{"formula": "Ag2As2K", "sg": "I4/mmm", "xc": "DFT (r2SCAN)", "density [g/cm³]": 5.99, "energy above competing phases [meV/atom]": 47, "cohesive energy [eV/atom]": 2.71, "states at Fermi level [per eV per atom]": 0.25}